Computed values

surface decomposition of SiF2* to SiF* + F* on the Si termination of NiSi2(111) by rev-vdW-DF2 → transition-state Si–F bond length for the bond being broken 2.09 Å, magnitude of the TS imaginary frequency with the slab atoms held fixed 160 cm-1, net charge on the adsorbate at the saddle point (Bader partitioning) -0.62 e, ΔE_ZPE‡ for the forward reaction -0.03 eV
SiF3N(CH3)2(ads) → SiF2N(CH3)2(ads) + F(ads) on Ni-terminated δ-Ni2Si(100) (axes b < a < c) by rev-vdW-DF2 → transition-state Si–F bond length for the bond being broken 1.88 Å, magnitude of the TS imaginary frequency with the slab atoms held fixed 102 cm-1, net charge on the adsorbate at the saddle point (Bader partitioning) -0.56 e, ΔE_ZPE‡ for the forward reaction -0.04 eV
the reaction SiF2* → SiF* + F* on Mo(110) precovered with 10.7 O per nm², 1.12 nm² cell by rev-vdW-DF2 (remark: the layer has a lower arrangement that the search missed; the layer rearranges into a higher form than its reference, and a lower one may exist) → transition-state Si–F bond length for the bond being broken 2.16 Å, magnitude of the TS imaginary frequency with the slab atoms held fixed 227 cm-1, net charge on the adsorbate at the saddle point (Bader partitioning) -0.55 e, ΔE_ZPE‡ for the forward reaction -0.03 eV
SiF3* dissociation into SiF2* and F* on the Si-terminated C49-TiSi2(021) surface (a < c < b) by rev-vdW-DF2 → transition-state Si–F bond length for the bond being broken 2.07 Å, magnitude of the TS imaginary frequency with the slab atoms held fixed 138 cm-1, net charge on the adsorbate at the saddle point (Bader partitioning) -0.84 e, ΔE_ZPE‡ for the forward reaction -0.04 eV